HSE06 run on Hf1 Se2, nanosheet finished: ionisation energy = 5.96 eV
PET-MAD-S 1.6 (machine-learned potential) run on In1 Te1 Tl1 in Pnma, No. 62 (remark: doubtful: it relaxed to a cell whose proportions differ from the given one's by over 8%) finished: V/N = 33.0 Å^3/atom
PET-OMat-S (machine-learned potential) run on Pd1 Pt1 Se4 in P2/m, No. 10 (remark: doubtful: it includes the strain energy of another functional's geometry) finished: enthalpy of formation = -0.34 eV atom⁻¹
PET-OMat-S+D3(BJ) (machine-learned potential) run on In2 S3 in R3̄m, No. 166, +1% uniaxial strain along [1-100] finished: E_strained − E_unstrained = 0.640 meV atom⁻¹, σ_uniaxial (tensile > 0) = 0.923 GPa